First-principles data

formula	space group	theory	formation energy per atom [eV/atom]	measured
tetragonal BeTi2B2O8	I-42m	r²SCAN+U	-2.96	-
Tb2PBr2	P-3m1	DFT (r2SCAN)	-2.04	-
orthorhombic indium monoselenide	Pbca	r²SCAN+rVV10	-0.63	InSe (phase not stated): formation enthalpy -28.2 kcal/mol (298 K, combustion calorimetry)
orthorhombic Cu7Zn2Al	Cmmm	DFT (r2SCAN)	-0.13	-
Y3Ta3NiOsIr4Sb6	Pmm2	DFT (r2SCAN)	-0.80	-
rhombohedral lithium diselenide	R-3m	r²SCAN+D4	-0.92	-
BeHfN2	P3m1	DFT (r2SCAN)	-1.46	-
triclinic AgMoOF5	P-1	rev-vdW-DF2	-2.15	-
tetragonal mercuric chloride	P42/mnm	DFT (r2SCAN)	-0.79	HgCl2 (orthorhombic, Pnma): formation enthalpy -224.3 kJ/mol
cubic Mg4P6N12Te	I-43m	DFT (r2SCAN)	-0.96	-
HoNiZnSi2	P4/nmm	DFT (r2SCAN)	-0.71	-
monoclinic SrV2O4	P21/c	DFT (r2SCAN)	-2.79	-